Calculated properties

formula	symmetry	theory	result
Cu2SnSiF12	P-1, #2	PBEsol+DMFT	largest lasting magnetic moment of any d shell in the paramagnetic regime 0.970 μB; instantaneous d-shell moment (maximum over sites) 0.987 μB
Co11Pb4Si	Pm-3m, #221	PBEsol+DMFT	largest lasting magnetic moment of any d shell in the paramagnetic regime 1.788 μB; instantaneous d-shell moment (maximum over sites) 1.924 μB; mass enhancement m*/m 2.104